Calculated properties

W substituting for Ga, with H added, near the a-Al2O3/a-InGa3Zn2O8 interface, 6.3 Å deep in a-InGa3Zn2O8, measured from interface 1 | TASK (remark: one site in one model; shallow levels aren't counted; includes a wider rearrangement of the stack) | equilibrium trap charge state with EF at Ev of a-InGa3Zn2O8: 4 e | equilibrium charge state at EF = EC in a-InGa3Zn2O8: 3 e